DFT results

sinoite (disilicon dinitride oxide), C–vacancy defect pair (C_N–Vac_O), charge 0, spin 1/2, about C1 symmetry, nucleus: Si with 3 N at 1.74 to 1.76 Å, 3.9 Å from the atom with the most spin / r2SCAN on HSE06 geometries (remark: the isotropic part lacks core polarization) / isotropic ²⁹Si hyperfine coupling a: -34.8 MHz / axial ²⁹Si hyperfine coupling b (A∥ = a + 2b): -2.80 MHz
elemental ruthenium [No. 225], Te_Ru at the (111) CTB / PBEsol on r2SCAN geometries (remark: not checked against measurements; the reference site may not be converged) / segregation energy (on the site nearest the fault plane, negative if bound): 0.411 eV / segregation energy (on the lowest site near the fault, negative if bound): 0.002 eV
extra K atom in OSG (SiCOH) with a CH3:Si ratio of 1:3, +1 charge state, average over supercells / r2SCAN (remark: not checked against measurements; the glass is a bond-switching model) / barrier to migrate 10 Å from its lowest site: 0.52 eV
sapphire (aluminum(III) oxide), C–C defect pair (C_O–C_O), q = +2, point group C1 / RPBE at r2SCAN's lattice / bond length C-C (at the defect): 1.266 Å
decomposition of adsorbed CH3CO to adsorbed CH3 and adsorbed CO on the Mo(321) surface / harmonic transition-state theory on rev-vdW-DF2 (remark: this method missed its lab check on barriers) / log10 of the forward rate constant in s⁻¹ (200 °C): 0.4 / log10 of the forward rate constant in s⁻¹ (300 °C): 2.7 / log10 of the forward rate constant in s⁻¹ (400 °C): 4.4 / log10 of the backward rate constant in s⁻¹ (300 °C, per site at unit coverages): -2.4
P42/nmc tetragonal HfO2, Ca on 6.25% of cation sites, compensating O vacancies on 3.12% of O sites, coherent with the (001) plane of the polar phase at +2% biaxial strain, in its own most stable orientation, one SQS supercell (Hf30Ca2O62) / r2SCAN+rVV10 (remark: the tetragonal cell is distorted, and is tetragonal only on average) / mean Born effective charge of Ca: 2.52 e / mean Born effective charge of Hf: 5.15 e / mean Born effective charge of O: -2.57 e
SiH2I2 on the Si(100)-(2×1):Cl surface, one Cl on every dimer atom, coverage 0.85 per nm², reacted: split into SiH2ClI (with Cl from the surface, unbound) and I (on Si), 1 I-Si bond opened / HSE06-D3//r2SCAN+rVV10 (remark: not checked against measurements; other products may be lower) / reactive adsorption energy from the gas (negative if exothermic): -0.65 eV
4H-carborundum, Ir substituting for Si, polytype: 4H, site: Si (hexagonal), charge: +1 e / HSE06 (remark: from a small supercell, whose images affect the defect strongly) / on-site force constant of Ir (softest direction): 24.2 eV/Å² / on-site force constant of Ir (intermediate direction): 24.2 eV/Å² / on-site force constant of Ir (stiffest direction): 24.8 eV/Å²
β-gallium sesquioxide, As substituting for O, charge +2, spin 1/2, on the O site with 3 Ga at a mean 1.91 Å, about C1 symmetry, nucleus: As with 1 O at 1.83 Å and 2 Ga at 2.31 to 2.48 Å, part of the defect and with the most spin / r2SCAN on HSE06 geometries (remark: this charge is never the stable one; the isotropic part lacks core polarization; in a test radical the isotropic part was over 25% off the all-electron value) / isotropic ⁷⁵As hyperfine coupling a: 85.1 MHz / axial ⁷⁵As hyperfine coupling b (A∥ = a + 2b): 235 MHz
gas-phase proton-transfer reaction AlCl3 + CH3OH → Al(CH3O)Cl2 + HCl / ωB97M-V//ωB97X-D3(BJ) / reaction enthalpy at 298 K: 13.9 kJ/mol / Gibbs energy of reaction at 100 °C and 1 bar: 15.0 kJ/mol / Gibbs energy of reaction at 200 °C and 1 bar: 15.7 kJ/mol / Gibbs energy of reaction at 300 °C and 1 bar: 16.4 kJ/mol / Gibbs energy of reaction at 400 °C and 1 bar: 17.1 kJ/mol
adsorbed cyclic C(CCH3)CHCHCHCH on the NiAl(110) surface exposing both Al and Ni / rev-vdW-DF2 (remark: this method missed its lab check) / formation energy (against CH4(g) and H2(g)): 7.80 eV
tungsten silicide [No. 139], W lattice sites left vacant at random, 12.2 defects per 100 lattice sites, i.e. 37% of the W sublattice / PBEsol (remark: many defects may have changed form on relaxing; a cell changed shape, which a film might not allow) / density of states at the Fermi level: 0.22 states/(eV atom)
glassy InGaZnO4, O atom (neighbours Ga at 1.83 Å (which has 4 O), Zn at 1.94 Å (5 O), Zn at 2.05 Å (6 O), In at 2.61 Å (6 O)), quenched structure 7, no defects, broadening of 1 eV, energy axis shifted so the ZnO peak matches experiment / LAK with a full core hole on r2SCAN geometries (remark: such values missed their lab check; a learned potential made the glass) / onset of the O K-edge absorption (where the cross-section reaches 0.25 Mb): 531.83 eV / centroid of the O K-edge absorption (over 528 to 548 eV): 538.60 eV / peak energy of the O K-edge absorption (1st of 4 peaks): 535.2 eV / peak energy of the O K-edge absorption (2nd of 4 peaks): 536.6 eV / peak energy of the O K-edge absorption (3rd of 4 peaks): 538.6 eV / peak energy of the O K-edge absorption (4th of 4 peaks): 545.7 eV
CH3NCH2 adsorbed on CsCl-type RuSi(110) with Ru/Si termination / optB88-vdW//rev-vdW-DF2 (remark: the same calculation in rev-vdW-DF2 missed its lab check on binding energies) / harmonic free energy of adsorption at 10 Pa (200 °C): 0.16 eV / harmonic free energy of adsorption at 10 Pa (300 °C): 0.45 eV / harmonic free energy of adsorption at 10 Pa (400 °C): 0.72 eV
dissociative attachment of a free electron to SbOF2 (gas phase, products SbOF⁻ and F) / PBE0-D3(BJ)//ωB97X-D3(BJ) (remark: not checked against measurements) / thermochemical threshold energy at 0 K: 1.33 eV
aqueous cleavage of the Si-N bond of SiH2(NH2)-NHSiH3 (a cluster model of hydrogen-rich nitride or polysilazane) by F⁻, 3 additional explicit H₂O, etchant at 1 mol L⁻¹, associative reaction path / DLPNO-CCSD(T)/CBS//B3LYP-D4 plus ωB97M-V/SMD solvation (remark: this method missed its lab check; the change with temperature is unreliable; ωB97M-V's Si-N barriers are far below those from measured etch rates) / log10 of the Eyring rate per bond in s⁻¹ (80 °C, 1 mol/L of etchant): -0.1